Calculated properties

According to DFT (PBE), Sr2HfRuO6 (space group P4/mmm) has a length of lattice vector a of 5.720 Å, a cell parameter along the c axis of 4.060 Å, a density of 6.886 g/cm^3 and a mean NN distance of 2.176 Å.

According to DFT (PBEsol), TiCoAgAl (space group P4mm) ((001) plane strained biaxially by -1.2%) has a length of lattice vector a of 2.806 Å, a cell parameter along the c axis of 7.081 Å, a density of 7.199 g/cm^3, a mean NN distance of 2.547 Å, a minimum distance from Al to its nearest neighbors of 2.451 Å and a maximum distance from Al to its first-shell neighbors of 2.981 Å.

According to DFT (PBE), Hg₃SSeTe (space group P3m1) has a length of lattice vector a of 4.462 Å, a cell parameter along the c axis of 10.95 Å, a density of 7.388 g/cm^3, a mean NN distance of 2.683 Å, a minimum distance from Te to its nearest neighbors of 2.824 Å and a maximum distance from Te to its first-shell neighbors of 2.860 Å.

In the lab, ZnO (F-43m) shows a = 4.463 Å (zinc blende). In the lab, ZnO (zincite, P63mc) shows a density of 5.68 g/cm³ (from specific gravity). At the DFT (PBEsol) level, ZnO (space group F-43m) shows a length of lattice vector a of 4.559 Å, a density of 5.706 g/cm^3, a mean NN distance of 1.974 Å, a minimum distance from Zn to its nearest neighbors of 1.974 Å and a maximum distance from Zn to its first-shell neighbors of 1.974 Å.

At the PBE+D3(BJ) level, BiSbS₂I₂ (space group Pmn2₁) shows a length of lattice vector a of 4.101 Å, a lattice parameter b of 8.440 Å, a cell parameter along the c axis of 10.19 Å, a density of 6.110 g/cm^3, a mean NN distance of 2.773 Å and a minimum distance from Bi to its nearest neighbors of 2.648 Å.

According to DFT (PBEsol), AlVO₄ (aluminum vanadate) (space group P4̄2₁m) (4 GPa) has a length of lattice vector a of 4.510 Å, a cell parameter along the c axis of 5.521 Å, a density of 4.197 g/cm^3, a mean NN distance of 1.795 Å, a minimum distance from Al to its nearest neighbors of 1.797 Å and a maximum distance from Al to its first-shell neighbors of 1.797 Å.

According to DFT (PBE), SrPbTi2O6 (space group Imm2) (+3% uniaxial strain along [001]) has a length of lattice vector a of 5.664 Å, a lattice parameter b of 7.751 Å, a cell parameter along the c axis of 5.892 Å, a density of 6.247 g/cm^3, a mean NN distance of 1.999 Å and a minimum distance from Pb to its nearest neighbors of 2.486 Å.

According to DFT (PBEsol), ordered Ge₀.₅Si₀.₅O₂ (space group Cmmm) (+1% uniaxial deformation along [001]) has a length of lattice vector a of 6.061 Å, a lattice parameter b of 6.124 Å, a cell parameter along the c axis of 2.823 Å, a density of 5.221 g/cm^3, a mean NN distance of 1.816 Å and a minimum distance from O to its nearest neighbors of 1.799 Å.

According to DFT (PBE), a sheet of HfZrS4 (+2.4% uniaxial strain along a shortest lattice vector) has a length of lattice vector a of 3.763 Å, a lattice parameter b of 6.332 Å, a mean NN distance of 2.560 Å, an out-of-plane distance between the outermost atoms of 2.861 Å, a minimum distance from S to its nearest neighbors of 2.552 Å and a maximum distance from S to its first-shell neighbors of 2.588 Å.

Measurements on ScYO3 (perovskite, Pnma) at ambient pressure find a density of 4.931 g/cm³ (from unit-cell volume). According to DFT (PBE), ScYO₃ (space group R3̄c) (2.5 GPa) has a length of lattice vector a of 5.725 Å, a cell parameter along the c axis of 14.81 Å, a density of 4.308 g/cm^3, a mean NN distance of 2.023 Å, a minimum distance from O to its nearest neighbors of 1.967 Å and a maximum distance from O to its first-shell neighbors of 1.967 Å.

At the DFT (PBEsol) level, MnGaSe₂Br (space group P2/m) (remark: not the ground state) shows a length of lattice vector a of 4.105 Å, a lattice parameter b of 3.644 Å, a cell parameter along the c axis of 7.991 Å, a density of 5.114 g/cm^3, a mean NN distance of 2.545 Å and a cell angle beta (conventional cell) of 100.0 deg.

According to DFT (PBE), W₂MoO₉ (space group Cmmm) (+1.6% uniaxial deformation along [001]) has a length of lattice vector a of 7.451 Å, a lattice parameter b of 12.88 Å, a cell parameter along the c axis of 3.891 Å, a density of 5.406 g/cm^3, a mean NN distance of 1.922 Å and a minimum distance from Mo to its nearest neighbors of 1.910 Å.

At the DFT (PBE) level, HfZr₂N₃ (space group I4/mmm) shows a length of lattice vector a of 3.236 Å, a cell parameter along the c axis of 13.73 Å, a density of 9.305 g/cm^3 and a mean NN distance of 2.257 Å.

At the DFT (PBE) level, Hf₃Zr₄N₇ (space group C2/m) ((100) plane strained biaxially by +1%) shows a length of lattice vector a of 10.64 Å, a lattice parameter b of 3.263 Å, a cell parameter along the c axis of 9.792 Å, a density of 9.806 g/cm^3, a mean NN distance of 2.275 Å and a minimum distance from N to its nearest neighbors of 2.254 Å.

According to PBE+D3(BJ), Hf₃SnSe₈ (space group P3̄m1) has a length of lattice vector a of 7.536 Å, a cell parameter along the c axis of 6.061 Å, a density of 7.164 g/cm^3, a mean NN distance of 2.680 Å, a minimum distance from Se to its nearest neighbors of 2.672 Å and a maximum distance from Se to its first-shell neighbors of 2.733 Å.

In experiments on Fe5B2Si (I4/mcm), a = 5.54, c = 10.32 Å (Cr5B3 type). According to DFT (PBE), Fe5B2Si (space group I4/mcm) has a length of lattice vector a of 5.529 Å, a cell parameter along the c axis of 10.34 Å, a density of 6.916 g/cm^3 and a mean NN distance of 2.108 Å.